Calculated properties

tetragonal NbV₅Rh₂ (No. 115) | DFT (r2SCAN) | dip position in the reflection spectrum 400 nm | dip reflectivity R_dip 55 %
rhombohedral Hf₂AuC (No. 166) | DFT (r2SCAN) | dip position in the reflection spectrum 400 nm | dip reflectivity R_dip 33 %
Hf4CuIn (P4/mmm) | DFT (r2SCAN) | dip position in the reflection spectrum 690 nm | dip reflectivity R_dip 50 %
tetragonal ScHfP₂ (No. 141) | DFT (r2SCAN) | dip position in the reflection spectrum 660 nm | dip reflectivity R_dip 30 %
orthorhombic Pd₃Pt₂Zn₃ (No. 71) | DFT (r2SCAN) | dip position in the reflection spectrum 700 nm | dip reflectivity R_dip 60 %
tetragonal LaPd₂GaGe (No. 129) | DFT (r2SCAN) | dip position in the reflection spectrum 400 nm | dip reflectivity R_dip 33 %
tetragonal ScZr₄Zn₅ (No. 123) | DFT (r2SCAN) | dip position in the reflection spectrum 440 nm | dip reflectivity R_dip 49 %
cubic Sc₃PbB (No. 221) | DFT (r2SCAN) | dip position in the reflection spectrum 400 nm | dip reflectivity R_dip 45 %